Formula, Symmetry, Case, Method, Remark, Result
GaAs, -, "oxygen on the arsenic site neighboring tin on the gallium site, charge 0, C3v symmetry, local vibrational mode: the only one, 2-fold degenerate", RPBE at r2SCAN's lattice, -, harmonic frequency calculated in the 64-atom host supercell with one k-point 389 1/cm
hydroxylated (-111) surface of monoclinic HfO2 with 2.3 terminal OH/nm² and 2.3 bridging OH/nm², -, "band of the bend of OH bonded to two Hf (the higher in wavenumber of 2 such; one mode per cell) at the reacting site before the step O-H* + Ru(EtCp)(dmpd) → O-Ru(EtCp)* + Hdmpd (dmpd = 2,4-dimethylpentadienyl), cell area 1.3 nm²", r2SCAN+rVV10, such values missed their lab check in r2SCAN+rVV10, harmonic vibrational frequency 1089 1/cm; harmonic frequency with H replaced by D 790 1/cm
α-cristobalite SiO2(101) with 4.9 single silanols per nm², -, "gain peak (mostly the O-H stretch of OH bonded to Ru) in the infrared difference spectrum (after less before, reacting groups only, field normal to the surface, 20 cm-1 line width) of the step O-Ru(C5H5)(CO)2* + H2O → O-Ru(OH)(CO)2* + CpH (earlier: RuCpEt(CO)2 binds at O-H and loses Et as C2H6), 1.6 nm² cell", r2SCAN+rVV10, such values missed their lab check in r2SCAN+rVV10; the product may have lower forms, harmonic vibrational frequency 3807 1/cm
(0001)-oriented β-Si3N4 with 6.0 NH2 and 6.0 NH surface species per nm², -, "band of the symmetric C-H stretch of CH3 bonded to N (mixed with the C-H stretch of CH3 bonded to N; 2 modes per cell) at the reacting site after the step N-H* + Mo(NtBu)2(NMe2)2 → N-Mo(NtBu)2(NMe2)* + HNMe2, cell area 1.5 nm²", GGA-PBEsol, such values missed their lab check in r2SCAN+rVV10; the product may have lower forms, intensity-weighted ⟨ν̃_harm⟩ 2863 1/cm
InP, -, "phosphorus antisite on the indium site neighboring the hydrogen interstitial, charge +1, C3v symmetry, local vibrational mode: the 3rd highest of 9 found about its light atoms, 2-fold degenerate", RPBE at r2SCAN's lattice, further local modes may be missing, harmonic frequency calculated in the 64-atom host supercell with one k-point 382 1/cm
GaP, -, "oxygen on the phosphorus site neighboring the hydrogen interstitial, charge 0, C3v symmetry, local vibrational mode: the 3rd highest of 4, shared by the defect's O and H, 2-fold degenerate", HSE06 at r2SCAN's lattice, the cell may be too small, harmonic frequency calculated in the 64-atom host supercell with one k-point 436 1/cm
bare Mo(110), -, "band of the Ti-Cl stretch of Cl bonded to Mo and Ti (one mode per cell) at the reacting site before the step TiCl2* → TiCl* + Cl* (earlier: TiCl4 dissociates at its bond to Cl, then the fragment gives Cl to the face), 1.1 nm² cell", r2SCAN+rVV10, such values missed their lab check in r2SCAN+rVV10, harmonic vibrational frequency 364 1/cm
clean 2×1-reconstructed Si0.25Ge0.75(001) surface, -, "band of the Si-H stretch of SiH2 bonded to C and Si (2 modes per cell) at the reacting site after the step SiH3CH3(g) → SiH2CH3* + H* (at the two atoms of one dimer (bare Si and bare Si)), cell area 2.5 nm²", rev-vdW-DF2, the product may have lower forms, intensity-weighted ⟨ν̃_harm⟩ 2104 1/cm
4H-SiC, P63mc, "arsenic on the silicon site neighboring magnesium on the silicon site, 4H polytype, charge -1, C1 symmetry, local vibrational mode: the 4th highest of 5, mostly of atoms other than the defect's Mg, in a phonon gap", r²SCAN, "its lab check passed, but had no case like this; the structure may be metastable in r2SCAN", harmonic frequency 705 1/cm; harmonic vibrational wavenumber after ²⁴Mg → ²⁶Mg substitution of the defect Mg atom 703 1/cm
clean Al(111) surface, -, "band of the rock of CH3 bonded to N (the highest in wavenumber of 4 such; one mode per cell) at the reacting site after the step SiMe3(NMe2) → SiMe3* + NMe2*, cell area 1.1 nm²", r2SCAN+rVV10, such values missed their lab check in r2SCAN+rVV10; the product may have lower forms, harmonic vibrational frequency 1259 1/cm
bare Ir(111), -, "band of the rock of CH3 bonded to N (mixed with the antisymmetric deformation of CH3 bonded to N; the highest in wavenumber of 3 such; 4 modes per cell) at the reacting site after the step Ti(NMe2)4 → Ti(NMe2)3* + NMe2*, 1.0 nm² cell", GGA-PBEsol, such values missed their lab check in r2SCAN+rVV10; the product may have lower forms, intensity-weighted ⟨ν̃_harm⟩ 1217 1/cm
clean Ru(0001) surface, -, "band of the bend of CH bonded to two C and Ru (mixed with the bend of CH bonded to two C; the 3rd highest in wavenumber of 6 such; 2 modes per cell) at the reacting site before the step C5H5* + H* → CpH (earlier: CpH dissociates at a bond to H), cell area 1.0 nm²", r2SCAN+rVV10, such values missed their lab check in r2SCAN+rVV10, intensity-weighted ⟨ν̃_harm⟩ 1051 1/cm; harmonic frequency with H replaced by D 785 1/cm
2H-WSe2, P63/mmc, "Nb on W's site next to interstitial H, 2H polytype, at the measured lattice, charge 0, C2v symmetry, local vibrational mode: the 3rd highest of 4", RPBE, -, harmonic frequency 737 1/cm
a-InGaZnO4 (6.9 OH/nm²), -, "band of the bend of OH bonded to Ga and In (the higher in wavenumber of 2 such; one mode per cell) at the reacting site before the step O-H* + O-MoO2Cl* → (O)2MoO2* + HCl (earlier: MoO2Cl2 binds at O-H and loses Cl as HCl), cell area 1.2 nm²", r2SCAN+rVV10, "such values missed their lab check in r2SCAN+rVV10; one small patch, and a learned potential made the glass", harmonic vibrational frequency 1107 1/cm; harmonic frequency with H replaced by D 815 1/cm
hexagonal La2O3, -, "hafnium on the lanthanum site neighboring the hydrogen interstitial, charge +2, C1 symmetry, local vibrational mode: the highest of 3 found about its light atoms, mainly a stretch of O-H", r²SCAN, "rough, as the stretch pulls hard on its neighbours", "harmonic frequency 3178 1/cm; harmonic vibrational frequency of the deuterated defect (H → D) 2320 1/cm; ω_harm (¹⁶O→¹⁸O, one O at 0.99 Å from defect H) 3167 1/cm"
BN, F-43m, "interstitial H next to interstitial H, charge 0, C3v symmetry, local vibrational mode: the 3rd highest of 3, a bend or wag of H across its bond to B, 2-fold degenerate", RPBE at r2SCAN's lattice, -, harmonic frequency 1844 1/cm
romarchite (SnO), -, "fluorine on the oxygen site neighboring the hydrogen interstitial, charge +2, C1 symmetry, local vibrational mode: the highest of 3, mainly a stretch of O-H", RPBE at r2SCAN's lattice, -, harmonic frequency calculated in the 72-atom host supercell with one k-point 3268 1/cm
"bare Si(100), with buckled dimers (p(2×2))", -, "band of the skeletal bend at CH bonded to two C and Hf (the lower in wavenumber of 2 such; 2 modes per cell) at the reacting site after the step HfCp(NMe2)3 → Hf(C5H5)(NMe2)2* + NMe2*, 1.2 nm² cell", GGA-PBEsol, the product may have lower forms, intensity-weighted ⟨ν̃_harm⟩ 606 1/cm
hydroxylated alpha-Al2O3 (0001) carrying 15.3 × 10¹⁴ bridging OH/cm², -, "band of the Al-O stretch of O bonded to two Al and Ru (mixed with the Ru-O stretch of O bonded to two Al and Ru; one mode per cell) at the reacting site after the step O-H* + RuCp2 → O-Ru(C5H5)* + CpH, cell area 1.4 nm²", rev-vdW-DF2, such values missed their lab check in r2SCAN+rVV10; the product may have lower forms, harmonic vibrational frequency 750 1/cm
molybdenite (MoS2), P63/mmc, "oxygen on the sulfur site neighboring titanium on the molybdenum site, 2H polytype, at the measured lattice, charge 0, Cs symmetry, local vibrational mode: the 3rd highest of 4", HSE06, may lie within the host's longitudinal optical band, harmonic frequency 490 1/cm
otherwise H-saturated Ge(110) surface, -, "band of the symmetric B-H stretch of BH2 bonded to two Ge (one mode per cell) at the reacting site after the step B2H6(g) → BH3* + BH3(g) (at two bonded surface atoms (bare Ge and bare Ge)), cell area 1.4 nm²", r2SCAN+rVV10, the product may have lower forms, harmonic vibrational frequency 2538 1/cm; anharmonic wavenumber estimated from a Morse potential 2436 1/cm; harmonic frequency with H replaced by D 1829 1/cm
cubic Y2O3, -, "aluminum on the yttrium site neighboring hafnium on the yttrium site, charge -1, C1 symmetry, local vibrational mode: the 2nd highest of 2 found about its light atoms, mainly a stretch of O-Al", r²SCAN, "its lab check passed, but had no case like this", "harmonic frequency 686 1/cm; ω_harm (¹⁶O→¹⁸O, one O at 1.78 Å from defect Al) 663 1/cm"
clean Rh(111) surface, -, "band of the antisymmetric deformation of CH3 bonded to two Rh (the lower in wavenumber of 2 such; one mode per cell) at the reacting site before the step Me* + H* → CH4 (earlier: CH4 dissociates at a bond to H), cell area 1.0 nm²", r2SCAN+rVV10, such values missed their lab check in r2SCAN+rVV10, harmonic vibrational frequency 1247 1/cm; harmonic frequency with H replaced by D 903 1/cm
wurtzite AlN, P63mc, "B on Al's site next to Zr on Al's site, charge -1, Cs symmetry, local vibrational mode: the highest of 2, mainly a stretch of N-B", r²SCAN, -, harmonic frequency 1135 1/cm; ω_harm (defect B: ¹¹B → ¹⁰B) 1170 1/cm; harmonic vibrational frequency with one ¹⁴N atom 1.44 Å from the defect's B replaced by ¹⁵N 1122 1/cm